Q: What does r²SCAN+rVV10//rev-vdW-DF2 give for CHCHC* dissociation to C$_{2}$H$_{2}$* + C* on β-Mo$_{2}$N(001) (Mo/N termination) (remark: the same calculation in rev-vdW-DF2 missed its lab check; the surface itself rearranges)?
A: The E$_{TS}$ − E$_{IS}$, with the adsorbed reactant as initial state is 0.53 eV.

Q: What does harmonic transition-state theory on rev-vdW-DF2 give for the reaction Rh(cyclo[C(CH2)CHCHCHCH])(chd)* → Rh(chd)* + cyclo[C(CH2)CHCHCHCH]* on Rh(211) (chd: 1,3-cyclohexadiene) (remark: this method missed its lab check on barriers; no saddle, as the path falls straight to the products)?
A: The 300 °C reverse rate constant per site at unit coverages, log10(k/s⁻¹) is 5.2.

Q: What does r²SCAN+rVV10 give for the reaction Si-N + CH3OH → Si-OCH3 + H-N of one molecule with one Si-N bond in SiN:H (amorphous, H content 20 at.%, model Si$_{44}$N$_{62}$H$_{26}$) (TS for attack on Si at one typical site: 1.76 Å bond, Si with 4 N neighbors, leaving N with 3 Si neighbors, angles to the bond 120° and 122°) (remark: the glass is a bond-switching model; the highest of 2 saddles; the attacked bond doesn't fully break; a higher saddle may lie on the way)?
A: The d(Si–N) between the attacked and leaving atoms is 1.93 Å, the d(Si–O) between the attacked atom and the O from the molecule is 1.88 Å, the separation of the migrating hydrogen from the molecule-derived oxygen is 1.72 Å and the internuclear distance r from the migrating H to the leaving-group N is 1.03 Å.

Task: estimate the transition-state theory on ωB97M-V//r²SCAN+rVV10 result for the reaction O-H* + Hf(NMe2)4 → O-Hf(NMe2)3* + HNMe2 (Hf(NMe2)4 = tetrakis(dimethylamido)hafnium) at a full inhibitor layer of trimethoxy(propyl)silane (bound by Si(nPr)(OMe)3 + H* → SiC5H13O2* + CH4O; 1.6 per nm²) on non-crystalline Ta$_{2}$O$_{5}$ with 4.7 surface OH groups per square nanometer (10 Pa gas pressure, 1.27 nm² cell) (remark: not checked against measurements; one patch of a glass that a learned potential made; other bonds change too; the slab has a lower form; with estimated vibrations).
Answer: log10 of the net turnover frequency in s⁻¹ at 150 °C, neglecting competing reactions 4.1, log10 of the net turnover frequency in s⁻¹ at 250 °C, neglecting competing reactions 4.1 and log10 of the net turnover frequency in s⁻¹ at 350 °C, neglecting competing reactions 4.0

Q: What does r²SCAN+rVV10 give for the antipolar Pbca phase of HfO$_{2}$ with 50% of the cations replaced by Zr, layer by layer, in adjacent cation planes normal to the b axis of the ferroelectric phase (no applied stress or strain, modeled with a Hf$_{16}$Zr$_{16}$O$_{64}$ cell)?
A: The mean Bader charge on Zr atoms is 2.69 e, the mean Bader charge on Hf atoms is 2.73 e and the mean Bader charge on O atoms is -1.36 e.

Q: What does r2SCAN meta-GGA give for aluminum [#225] ([211] tensile deformation with full transverse and shear relaxation)?
A: The lateral strain in the [01$\bar{1}$] direction at 1% elongation is -0.3 %, the lateral strain in the [01$\bar{1}$] direction at 2.5% elongation is -0.7 %, the lateral strain in the [01$\bar{1}$] direction at 5% elongation is -1.2 %, the lateral strain in the [01$\bar{1}$] direction at 7.5% elongation is -1.6 %, the lateral strain in the [01$\bar{1}$] direction at 10% elongation is -1.9 % and the lateral strain in the [01$\bar{1}$] direction at 12.5% elongation is -2.1 %.

Q: What does r²SCAN on r²SCAN+rVV10 geometries give for a C atom (bonded to N and 2 C; 2.8 Å above the adsorbate-free surface's top heavy atom) of intact adsorbed benzotriazole on Ru(0001), with a quarter layer of O in hcp hollows (2×2) (coverage 0.99 per nm²)?
A: The ground-state QTAIM charge of C is 0.37 e, the Bader charge on C in the core-hole state, including the charge of the hole is -0.81 e and the number of electrons gained by the adsorbate on core-hole formation from Bader analysis, which overestimates the charge transfer is 0.82.

Task: estimate the r2SCAN meta-GGA result for wurtzite-type Al$_{0.75}$Sc$_{0.25}$N containing Si at 6.25% of cation sites and charge-balancing cation vacancies at 2.08% of cation sites (film orientation (0001), -2% biaxial strain, single quasi-random Al$_{32}$Sc$_{12}$Si$_{3}$N$_{48}$ supercell, mono-domain) (remark: the same calculation in r2SCAN+rVV10 missed its lab check).
Answer: clamped-film piezoelectric coefficient d$_{33}$,f along the film normal 5.51 pm/V

Task: estimate the HSE06 on r²SCAN geometries result for an In atom (bonded to 6 O; 2.70 Å from the defect) at an O vacancy holding two H (charge +2; as one H on metal and a hydroxyl; the missing O was bonded to 2 In, 1 Ga and 1 Zn; nearest metals Ga at 1.9 Å, Zn at 2.4 Å, In at 2.7 Å, In at 3.0 Å and In at 3.7 Å) in In-Ga-Zn oxide (amorphous, 3:2:1 metal atomic ratio) (remark: such values missed their lab check, which had only other elements; a learned potential made the glass; the sign means little, as η is near 1).
Answer: ¹¹⁵In quadrupolar coupling constant C_Q -257 MHz

Task: estimate the r²SCAN+rVV10 result for the band of the umbrella of CH3 bonded to N (2 modes per cell) at the reacting site after the step O-H* + Mo(NtBu)2(NMe2)2 → O-Mo(NtBu)2(NMe2)* + HNMe2 on α-cristobalite SiO2(101) with 4.9 single silanols per nm² (1.6 nm² cell) (remark: not checked against measurements; the product may have lower forms).
Answer: infrared band strength per cell for out-of-plane polarisation 0.7 km/mol

Task: estimate the r2SCAN meta-GGA result for an O atom (neighbours In at 2.00 Å (which has 6 O), In at 2.09 Å (5 O), In at 2.10 Å (6 O); 3.38 Å from the defect) at an O vacancy holding one H (charge +1; as H on metal; the missing O was bonded to 2 In and 2 Zn; nearest metals In at 1.9 Å, Zn at 1.9 Å, In at 2.4 Å, Zn at 2.4 Å and Zn at 3.7 Å) in In-Ga-Zn oxide (amorphous, 2:1:3 metal atomic ratio) (remark: not checked against measurements; a learned potential made the glass; without the cell's charged background, about 0.2 eV higher per unit of positive charge; with the core hole its sign may differ).
Answer: initial-state O 1s core-level binding energy shift relative to the O average in the defect-free film -0.55 eV and O 1s BE shift (initial state only, same atom, defective minus pristine) -0.62 eV

Task: estimate the r²SCAN on r²SCAN+rVV10 geometries result for a surface N atom (bonded to Si, and to W of the adsorbate; 0.1 Å below the adsorbate-free surface's top heavy atom) beside reacted WF6 (split into F4W (on N and Si) and 2 × F (on Si)) on adsorbate-free β-Si$_{3}$N$_{4}$(0001) (areal coverage of 0.67 per square nanometer) (remark: the surface is metastable, as it has a lower form; other products may be lower; less sure, as electrons probably drifted into a level that the hole pulls down).
Answer: Bader charge on N in the core-hole state, including the charge of the hole -1.11 e

Q: What does scalar-relativistic r²SCAN give for a neutral K atom interacting with a neutral Xe atom in vacuum (lowest-energy electronic state found)?
A: The E$_{HOMO}$ at R = 1.2 Å is -2.77 eV, the E$_{HOMO}$ at R = 1.3 Å is -2.89 eV, the E$_{HOMO}$ at R = 1.4 Å is -2.31 eV, the E$_{HOMO}$ at R = 1.5 Å is -2.50 eV, the E$_{HOMO}$ at R = 1.6 Å is -2.55 eV and the E$_{HOMO}$ at R = 1.8 Å is -2.48 eV.

Task: estimate the r²SCAN+rVV10 result for monoclinic Hf$_{0.5}$Zr$_{0.5}$O$_{2}$ of space group P21/c doped with Al at a 3.12% cation-site fraction and F at a 1.56% anion-site fraction (zero stress, one Zr$_{16}$Hf$_{15}$AlO$_{63}$F special quasirandom structure (SQS)).
Answer: mean static dielectric constant at fixed strain 18.2, smallest principal component of the clamped static dielectric tensor 15.0, intermediate principal static dielectric constant at constant strain 19.3 and maximum principal static dielectric constant, strain-clamped 20.4

Task: estimate the r²SCAN with semicore states result for the 24 Ga atoms in gallium zinc oxide (amorphous, 1 Ga per 2 Zn) (non-defective cell, melt-quench realization 1) (remark: such values missed their lab check; a learned potential made the glass).
Answer: mean absolute ⁷¹Ga quadrupolar coupling constant C_Q over all sites 16.1 MHz, ⟨abs(C_Q)⟩ of ⁷¹Ga over the 21 sites with 4 Ga–O bonds each 16.1 MHz and ⟨abs(C_Q)⟩ of ⁷¹Ga over the 3 sites with 5 Ga–O bonds each 16.4 MHz

Task: estimate the r2SCAN meta-GGA result for an In atom (neighbours O at 2.05, 2.08, 2.08 and 2.21 Å; nearest metal Ga at 3.08 Å; 2.44 Å from the defect) at an O vacancy (charge +1; the missing O was bonded to 2 In and 1 Ga; nearest metals Ga at 1.8 Å, In at 2.3 Å, In at 2.4 Å, Ga at 3.2 Å and In at 3.4 Å) in low-density amorphous structure of InGaZnO$_{4}$ at 5.24 grams per cubic centimetre (remark: not checked against measurements; a learned potential made the glass; this method's Ga and In couplings were 30 to 70% too small in two measured radicals; the isotropic part lacks core polarization; this form is never the stable one in HSE06).
Answer: isotropic hyperfine constant A$_{iso}$ of ¹¹⁵In 145 MHz, smallest-magnitude eigenvalue of the In-115 hyperfine matrix 139 MHz, intermediate-magnitude principal value of the ¹¹⁵In hyperfine tensor 139 MHz and ¹¹⁵In hyperfine coupling tensor principal component (largest in magnitude) 156 MHz

Task: estimate the rev-vdW-DF2 result for the reaction CH3C* → CH3* + C* on Si-terminated CoSi2(111) (remark: not checked against measurements; the surface itself rearranges).
Answer: energy of reaction with all species adsorbed separately 0.55 eV

Task: estimate the optB88-vdW//rev-vdW-DF2 result for the fragmentation SiI$_{3}$CH$_{3}$(a) → CH$_{3}$(a) + SiI$_{3}$(a) on (210)-oriented TiSi with silicon termination (axis convention b < c < a) (remark: not checked against measurements; an adsorbate has partly split).
Answer: energy of reaction with all species adsorbed separately 0.05 eV

Q: What does rev-vdW-DF2 give for the band of the symmetric N-H stretch of weakly hydrogen-bonded NH2 bonded to Ga (6 modes per cell) on GaN(10$\bar{1}$0) surface with each top-layer Ga capped by one NH$_{2}$ and each top-layer N by one H (supercell cross-section 1.0 nm²)?
A: The harmonic freq. (intensity-weighted avg.) is 3280 1/cm.

Task: estimate the r²SCAN on r²SCAN+rVV10 geometries result for a surface Si atom (bonded to 4 Ni and Si, and to O of the adsorbate; 0.1 Å above the adsorbate-free surface's top heavy atom) beside intact adsorbed acetic acid on clean NiSi(010) (Pnma setting, b the shortest axis) (areal coverage of 0.89 per square nanometer) (remark: the thin slab distorts; the surface is metastable, as it has a lower form; at best metastable, as a reacted form is lower).
Answer: ground-state QTAIM charge of Si 1.04 e and Bader charge on Si in the core-hole state, including the charge of the hole 0.37 e

Task: estimate the PBEsol on r²SCAN+rVV10 geometries result for the 180° domain wall on (010) in polar orthorhombic (Pca21) Hf0.250Zr0.750O2 (with the tetragonal pattern reversed and the polar layers in register, which is locally Pbca, one random arrangement of 168 sites) (remark: not checked against measurements).
Answer: domain wall energy per unit area -17 mJ/m² and mean barrier for the wall to move one step, held flat (with oxygen crossing the cation plane) 220 mJ/m²

Task: estimate the ωB97X-D3(BJ) result for gaseous ZrBr2⁺ (doublet, cation of: zirconium dibromide).
Answer: central atom–ligand distance d(Zr–Br) 2.389 Å and Br–Zr–Br angle 112 deg

Task: estimate the HSE06 hybrid DFT result for an adatom of F on free-standing monolayer 1T-ZrSe2 (remark: depends on the cell's size; the carrier is lower when delocalised; the same atoms are lower as another defect; such values missed their lab check).
Answer: E(+/0) - E$_{VBM}$ -0.10 eV, E$_{CBM}$ - E(+/0) 1.30 eV and ε(+1/0) − E$_{vac}$ -6.28 eV

Task: estimate the optB88-vdW//rev-vdW-DF2 result for the surface reaction TaCl(ads) → Ta(ads) + Cl(ads) on Si-terminated TaSi$_{2}$(10$\bar{1}$2) (remark: the same calculation in rev-vdW-DF2 missed its lab check).
Answer: E$_{TS}$ − E$_{IS}$, with the adsorbed reactant as initial state 1.62 eV

Task: estimate the transition-state theory on ωB97M-V//r²SCAN+rVV10 result for the reaction O-H* + MoO2Cl2 → O-MoO2Cl* + HCl at a full inhibitor layer of butylphosphonic acid (bound by BuPO3H2 + OH* → PC4H10O3* + H2O; 5.4 per nm²), less one molecule per cell, on amorphous Al2O3 with 7.2 OH per nm² (1.11 nm² cell, gas at 10 Pa) (remark: not checked against measurements; a higher saddle may lie on the way; one patch of a glass that a learned potential made; the reference layer relaxed to a lower form; the slab has a lower form; with estimated vibrations).
Answer: common logarithm of the forward reaction rate coefficient (per second, from the adsorbed state) at 400 °C 6.4

Task: estimate the HSE06 hybrid DFT result for an O vacancy with added F near the interface of Al2O3 on GaN(0001) (depth 0.8 Å in a-Al$_{2}$O$_{3}$ from interface 1 with the Ga face (0001) of GaN) (remark: one site in one model).
Answer: integrated spin density in charge state +1 0.00 Bohr magnetons, nearest-neighbor distance of the F atom, to Ga, charge state +1 2.002 Å and IAO atomic charge of F for the defect in charge state +1 -0.46 e

Q: What does r²SCAN-D4//ωB97X-D3(BJ) give for the gas-phase oxidative addition Ru(C2H5)Cp(CO) + CH3CH2I → Ru(C2H5)2CpI(CO) (remark: the same calculation in ωB97M-V missed its lab check on transition metals' reaction enthalpies)?
A: The heat of reaction ΔH at 298 K is -47.9 kJ mol⁻¹.

Task: estimate the HSE06 ΔSCF on r²SCAN+rVV10 geometries result for a Br atom (bonded to Hf of the surface; accepting an H bond from O) of reacted HBr (split into Br (on Hf) and H (on O)) on clean (001)-oriented monoclinic HfO$_{2}$ surface (areal coverage of 0.95 per square nanometer) (remark: its lab check passed, but had no case like this; the surface is metastable, as it has a lower form; other products may be lower).
Answer: Br 3d5/2 XPS peak position on a binding-energy scale zeroed at the adsorbate-free surface's vacuum level and calibrated with one measured line 74.73 eV

Task: estimate the LAK result for Cu$_{2}$P$_{2}$Zr [#164] (crystal structure from r2SCAN).
Answer: ballistic-limit conductance per cross-sectional area, current crossing the (0001) plane 0.198 ×10¹⁵ S/m², ballistic-limit conductance per cross-sectional area, current crossing the (10$\bar{1}$0) plane 0.145 ×10¹⁵ S/m², ballistic-limit conductance per cross-sectional area, current crossing the (11$\bar{2}$0) plane 0.142 ×10¹⁵ S/m² and ballistic-limit conductance per cross-sectional area, current crossing the (10$\bar{1}$1) plane 0.157 ×10¹⁵ S/m²

Q: What does transition-state theory on r²SCAN+rVV10 give for the reaction Si3H8(g) + H* → Si2H5* + SiH4(g) (exchange with a surface group; the molecule's Si atom gives one of its own H atoms to the leaving group, and takes the surface's) at a surface Si atom on H-passivated Si(110) (periodic surface cell, 1.25 nm²) (remark: not checked against measurements)?
A: The log10 k$_{ads}$→TS (k in s⁻¹) at 800 °C is 4.1.

Task: estimate the B2GP-PLYP-D3(BJ)//ωB97X-D3(BJ) result for Ta(SiCl$_{3}$)Cl$_{4}$ → TaCl$_{4}$ + SiCl$_{3}$ (gas phase) (remark: not checked against measurements).
Answer: bond dissociation energy at 0 K 2.20 eV

Task: estimate the rev-vdW-DF2 result for gaseous Zn(C7H9N)2(C2H3OS)2 (C7H9N has SMILES Cc1cncc(C)c1, C2H3OS has SMILES CC(=O)[S-]) (from the crystal with space group P-1, 2 formula units per primitive cell).
Answer: molecular dipole moment 6.72 D, average Zn-S bond distance 2.302 Å and average Zn-N bond distance 2.080 Å